a free-standing ZrO₂ slab (parent phase: polar orthorhombic Pca21, orientation: (001), cation layers: 3) (polar c axis, 1 O²⁻ moved from the negative face to the positive face per 1×2 surface supercell of 53 Å²) was studied in r²SCAN+rVV10 (remark: not checked against measurements; it may have no barrier to the lower form; only metastable), where its change from the bulk in the spacing between cation layers 1 and 2 (counted from the polarization's positive face) equals 0.1 % and its change from the bulk in the spacing between cation layers 2 and 3 (counted from the polarization's positive face) equals -1.1 %.

a free-standing (011) film of 8 cation layers cut from monoclinic (P21/c) HfO2 (with 1 × (O replaced by NH) on each face per 37 Å² cell) was studied in r²SCAN+rVV10 (remark: not checked against measurements), where its change from the bulk in the spacing between cation layers 1 and 2 (counted from the surface, mean of both faces) equals -15.3 %, its change from the bulk in the spacing between cation layers 2 and 3 (counted from the surface, mean of both faces) equals 4.8 %, its change from the bulk in the spacing between cation layers 3 and 4 (counted from the surface, mean of both faces) equals -2.6 % and its change from the bulk in the spacing between cation layers 4 and 5 (counted from the surface, mean of both faces) equals 1.2 %.

a free-standing Hf₀.₅Zr₀.₅O₂ slab (parent phase: polar orthorhombic Pca21, orientation: (101), cation layers: 12) (polar axis along c, alternating Hf and Zr planes, clean surfaces) was studied in r²SCAN+rVV10 (remark: this method missed its lab check; it may have no barrier to the lower form; only metastable), where its change from the bulk in the spacing between cation layers 1 and 2 (counted from the polarization's positive face) equals -26.0 %, its change from the bulk in the spacing between cation layers 2 and 3 (counted from the polarization's positive face) equals 13.4 %, its change from the bulk in the spacing between cation layers 3 and 4 (counted from the polarization's positive face) equals -5.7 %, its change from the bulk in the spacing between cation layers 4 and 5 (counted from the polarization's positive face) equals 1.7 %, its change from the bulk in the spacing between cation layers 5 and 6 (counted from the polarization's positive face) equals 0.7 % and its change from the bulk in the spacing between cation layers 6 and 7 (counted from the polarization's positive face) equals 1.0 %.

Within r²SCAN+rVV10, a free-standing (01-11) film of 6 cation layers cut from hexagonal (P-3m1) La2O3 (3.9 × 3.9 × 6.1 Å cell setting, 2×1 lateral supercell, uptake of 5 H₂O per 55 Å² of each surface) (remark: not checked against measurements) is found to have a change from the bulk in the spacing between cation layers 1 and 2 (counted from the surface, mean of both faces) of 2.5 %, a change from the bulk in the spacing between cation layers 2 and 3 (counted from the surface, mean of both faces) of 1.6 % and a change from the bulk in the spacing between cation layers 3 and 4 (counted from the surface, mean of both faces) of -0.5 %.

Within r²SCAN+rVV10, a free-standing (001) film of 10 cation layers cut from rutile (P42/mnm) TiO2 (2×2 cell, with 4 HCl taken up on each face per 84 Å² cell) (remark: not checked against measurements) is found to have a change from the bulk in the spacing between cation layers 1 and 2 (counted from the surface, mean of both faces) of -18.2 %, a change from the bulk in the spacing between cation layers 2 and 3 (counted from the surface, mean of both faces) of 16.9 %, a change from the bulk in the spacing between cation layers 3 and 4 (counted from the surface, mean of both faces) of -14.1 %, a change from the bulk in the spacing between cation layers 4 and 5 (counted from the surface, mean of both faces) of 13.8 % and a change from the bulk in the spacing between cation layers 5 and 6 (counted from the surface, mean of both faces) of -12.8 %.

a free-standing rock-salt (Fm-3m) ZnO(110) slab with 12 cation layers (uncovered surfaces) was studied in r²SCAN+rVV10 (remark: this method missed its lab check), where its change from the bulk in the spacing between cation layers 1 and 2 (counted from the surface, mean of both faces) equals -14.3 %, its change from the bulk in the spacing between cation layers 2 and 3 (counted from the surface, mean of both faces) equals 8.8 %, its change from the bulk in the spacing between cation layers 3 and 4 (counted from the surface, mean of both faces) equals -3.7 %, its change from the bulk in the spacing between cation layers 4 and 5 (counted from the surface, mean of both faces) equals 2.0 %, its change from the bulk in the spacing between cation layers 5 and 6 (counted from the surface, mean of both faces) equals -1.0 % and its change from the bulk in the spacing between cation layers 6 and 7 (counted from the surface, mean of both faces) equals 0.9 %.

Within r²SCAN+rVV10, a freestanding (101̄0)-oriented α-Al₂O₃ (corundum structure, R3̄c) film 12 cation layers thick (planes indexed using lattice constants 4.8, 4.8, 13.0 Å, after adsorption of 6 HF on each face of the 62 Å² cell) (remark: not checked against measurements) is found to have a change from the bulk in the spacing between cation layers 1 and 2 (counted from the surface, mean of both faces) of 4.4 %, a change from the bulk in the spacing between cation layers 2 and 3 (counted from the surface, mean of both faces) of -1.6 %, a change from the bulk in the spacing between cation layers 3 and 4 (counted from the surface, mean of both faces) of 1.1 %, a change from the bulk in the spacing between cation layers 4 and 5 (counted from the surface, mean of both faces) of -0.5 %, a change from the bulk in the spacing between cation layers 5 and 6 (counted from the surface, mean of both faces) of 0.3 % and a change from the bulk in the spacing between cation layers 6 and 7 (counted from the surface, mean of both faces) of -0.1 %.

Within r²SCAN+rVV10, a substrate-free film of 6 cation layers cut parallel to (100) from crystalline SnO₂ of the α-PbO₂ structure type (Pbcn) (indexed with a = 4.7 Å, b = 5.7 Å, c = 5.2 Å, no adsorbates) (remark: this method missed its lab check) is found to have a change from the bulk in the spacing between cation layers 1 and 2 (counted from the surface, mean of both faces) of -0.9 %, a change from the bulk in the spacing between cation layers 2 and 3 (counted from the surface, mean of both faces) of -0.3 % and a change from the bulk in the spacing between cation layers 3 and 4 (counted from the surface, mean of both faces) of 0.0 %.

Within r²SCAN+rVV10, a free-standing rock-salt (Fm-3m) GaN(100) slab with 4 cation layers (uncovered surfaces) (remark: this method missed its lab check) is found to have a change from the bulk in the spacing between cation layers 1 and 2 (counted from the surface, mean of both faces) of -2.7 % and a change from the bulk in the spacing between cation layers 2 and 3 (counted from the surface, mean of both faces) of 1.0 %.

a freestanding (111)-oriented cubic fluorite CeO₂ (Fm-3m) film 5 cation layers thick (O → 2 F substitution, 1 per 51 Å² on each side) was studied in r²SCAN+rVV10 (remark: not checked against measurements), where its change from the bulk in the spacing between cation layers 1 and 2 (counted from the surface, mean of both faces) equals -0.3 % and its change from the bulk in the spacing between cation layers 2 and 3 (counted from the surface, mean of both faces) equals 0.1 %.